HfGeO4 (I41/amd) by PET-OMat-S (machine-learned potential) -> K0 201 GPa [observed: HfGeO4 (I41/a): bulk modulus = 242 GPa]
Li3NbO4 (I-42m) by GAM -> K0 57 GPa
orthorhombic Ag₂CdPbSe₂Te₂ (Fmm2) by PET-OMAD-S (machine-learned potential) -> K0 43 GPa
tetragonal SnGe₂SiTe₈ (P4̄) by r²SCAN (remark: doubtful: it relaxed to a cell whose proportions differ from the given one's by over 8%) -> K0 14 GPa
rhombohedral Mo₄Sn₃PbO₁₆ (R3) by GGA-PBEsol -> K0 21 GPa
V4CrNi (P4/mmm) by PET-OMat-S (machine-learned potential) -> K0 187 GPa
monoclinic Tl₅Br₃I₂ (C2/m) by GGA-PBEsol -> K0 17 GPa
monoclinic ZnGePSb (Cc) by CAM-B3LYP -> K0 68 GPa
tetragonal CsZn₄Bi₃ (P4/mmm) by GGA-PBEsol -> K0 24 GPa
triclinic Be₂Zn₄Se₄STe (P1) by PET-MAD-S 1.6 (machine-learned potential) -> K0 63 GPa
orthorhombic Sr₂AgAuCo₂Si₄ (C222) by SevenNet-l3i5 (machine-learned potential) -> K0 86 GPa
tetragonal Zr₂FeIn (P4/mmm) by PET-OMat-S (machine-learned potential) -> K0 104 GPa